DFT results

formula & symmetry & case & functional & result \\
\hline
orthorhombic SnHfS4 & Cmmm, no. 65 & biaxial ε∥ = -0.75%, (001) plane & PBEsol & unit-cell parameter a 8.388 angstrom; b-axis lattice constant 8.525 angstrom; unit-cell parameter c 3.742 angstrom; crystal density 5.280 g/cm^3; avg. NN distance rNN 2.498 angstrom; minimum first-shell distance around S 2.491 angstrom \\
monoclinic Nb2TaC3 & Cm, no. 8 & - & r2SCAN & average volume per atom 12 Å3/atom \\